Calculated properties

Q: What does r2SCAN+rVV10 give for triclinic Tl5Sb10As3S22 (P1)?
A: The magnetization M is 0.00 μB/atom.

Q: What does r2SCAN+rVV10 give for monoclinic Cu2HgSiTe2Se2 (C2)?
A: The calculated density is 6.44 g/cc, the E_hull (compound itself excluded from the hull) is 31 meV per atom and the E_coh is 3.25 eV per atom.

Q: What does r²SCAN give for orthorhombic BaSbO2Cl (Cmcm)?
A: The max. principal κL (300 K, BTE, r2SCAN) is 7.31 W/(m·K).

Q: What does HSE give for monoclinic CaGa4O7 (C2/c)?
A: The theoretical minimum direct band gap is 4.48 eV.

Q: What does r²SCAN give for wurtzite zinc telluride (P63mc)?
A: The formation energy per atom is -0.56 eV per atom.
In the lab, ZnTe (cubic, F-43m) shows a formation enthalpy of -120 kJ/mol.

Q: What does r²SCAN give for Lu6WO12 (R-3)?
A: The κph,a (300 K, r2SCAN BTE) is 3.68 W/(m·K), the r2SCAN lattice thermal conductivity κL in the b direction at 300 K from the phonon Boltzmann equation is 3.68 W/(m·K), the c-axis phonon thermal conductivity κph at T = 300 K (Boltzmann transport equation, r²SCAN meta-GGA) is 4.72 W/(m·K), the κ-weighted median phonon MFP (r2SCAN, BTE, 300 K) is 48.9 nm, the average LTC at 300 K excluding isotope scattering, from r2SCAN Boltzmann transport calculations is 4.03 W/(m·K) and the four-phonon scattering fraction for heat-carrying modes at 300 K from the Boltzmann transport equation with r2SCAN is 14.4 %.

Q: What does r2SCAN+U give for monoclinic Sr2Mn(OH)6 (P21/c)?
A: The magnetization M is 0.00 μB/atom.

Q: What does TASK give for defect chalcopyrite zinc gallium telluride (I-4)?
A: The theoretical difference between the minimum direct gap and the fundamental gap with the TASK functional is 0.12 eV.

Q: What does r²SCAN give for sodalite-type tetracalcium trialuminate?
A: The four-phonon scattering fraction for heat-carrying modes at 300 K from the Boltzmann transport equation with r2SCAN is 7.0 %.

Q: What does r2SCAN+U give for 12R-Ba4CeMn3O12?
A: The formation energy per atom is -2.81 eV per atom.

Q: What does r²SCAN give for cubic double perovskite Sr2CrNbO6?
A: The calculated density is 5.65 g/cc, the E_hull (compound itself excluded from the hull) is -66 meV per atom and the E_coh is 6.14 eV per atom.

Task: estimate the r²SCAN result for tetragonal Nb5Cu4Si4 (I4/m).
Answer: formation energy per atom -0.55 eV per atom

Task: estimate the DD-r2SCANH with spin-orbit coupling result for Cu2MgSiSe2S2 (C2).
Answer: bandgap difference (lowest direct − fundamental, DD-r2SCANH) 0.00 eV

Q: What does DD-RSH-CAM with spin-orbit coupling give for monoclinic barium hexaselenohypodiphosphate (P21/c)?
A: The theoretical energy band gap is 3.70 eV.

Q: What does r²SCAN give for the (0001) surface of BiMn2O6 (P-31m)?
A: The E_vac − EF is 5.08 eV.

Q: What does r²SCAN give for NbRuB (Pmma)?
A: The bandwidth of hyperbolic dispersion is 0.00 eV, the chroma C* is 1, the lightness index L* is 80, the color coordinate a* is 1, the b* component in CIE L*a*b* color space is 0.0 and the plasma frequency anisotropy ωp,mid/ωp,max along the principal axes is 0.54.

Task: estimate the r²SCAN result for Li4Ca2MgSi2N6 (C2/m).
Answer: V/N 10.7 Å3/atom

Q: What does r²SCAN give for the orthorhombic La2NiSb (102) surface (Pnma)?
A: The surface energy per unit area is 0.94 J/m2.

Q: What does r2SCAN+U give for Sc2MoO6 (P42/mnm)?
A: The bulk modulus B0 is 197 GPa.

Task: estimate the r2SCANh result for Tb3AuO6 (P-1) (remark: 4f moments left out).
Answer: magnetization M 0.00 μB/atom

Task: estimate the r2SCANh result for orthorhombic MgZn4O5 (Cmc21).
Answer: V/N 11.7 Å3/atom

Q: What does r2SCANh give for rhombohedral CdAlSbTe (R3m)?
A: The V/N is 31.8 Å3/atom.

Q: What does r²SCAN give for triclinic Mg4TiN4 (P-1)?
A: The formation energy per atom is -1.17 eV per atom.

Q: What does r²SCAN give for Mg14CdBi (P-6m2)?
A: The modulus of elasticity in shear is 19 GPa and the modulus of elasticity in tension is 49 GPa.

Q: What does r²SCAN give for triclinic Bi3Mo2AsO12 (P1)?
A: The bulk modulus B0 is 48 GPa.

Task: estimate the G₀W₀@HSE06 result for Magnéli phase tetravanadium heptoxide (start: HSE06).
Answer: bandgap from single-shot GW on top of HSE06 1.02 eV, spin-conserving Eg^dir (G0W0/HSE06) 1.06 eV, CBM exchange splitting (G0W0, HSE06 starting point) 0.51 eV and VBM exchange splitting ΔEex (G₀W₀/HSE06) 3.13 eV
Experimentally, V4O7 (P-1) has a band gap of 0.15 eV.

Q: What does r2SCAN+rVV10 give for rhombohedral HgZnS2 (R3m)?
A: The bulk modulus B0 is 69 GPa.

Q: What does r2SCAN+U give for orthorhombic Ca2FeCrO5 (Pnma)?
A: The magnetization M is 0.00 μB/atom.

Q: What does r²SCAN give for calcium metagermanate wollastonite?
A: The κph,a (300 K, r2SCAN BTE) is 2.92 W/(m·K), the r2SCAN lattice thermal conductivity κL in the b direction at 300 K from the phonon Boltzmann equation is 2.91 W/(m·K), the c-axis phonon thermal conductivity κph at T = 300 K (Boltzmann transport equation, r²SCAN meta-GGA) is 2.42 W/(m·K), the κ-weighted median phonon MFP (r2SCAN, BTE, 300 K) is 47.1 nm, the average LTC at 300 K excluding isotope scattering, from r2SCAN Boltzmann transport calculations is 2.77 W/(m·K) and the four-phonon scattering fraction for heat-carrying modes at 300 K from the Boltzmann transport equation with r2SCAN is 15.7 %.

Task: estimate the r2SCAN+rVV10 result for orthorhombic BaGa2Se4 (Cccm).
Answer: formation energy per atom -1.27 eV per atom

Q: What does r²SCAN give for monoclinic CaGd2Te4 (P2/m)?
A: The V/N is 35.5 Å3/atom.

Q: What does r²SCAN give for orthorhombic Zr6Tc5Au (Immm)?
A: The magnetization M is 0.00 μB/atom.